Calculated properties

## Ti3CS (space group P63mc)
r²SCAN results
magnetic moment: 0.0 μB/atom

## Zr23S32 (space group P1), (110) surface
r²SCAN results
γ$_{surf}$: 0.7 J/m²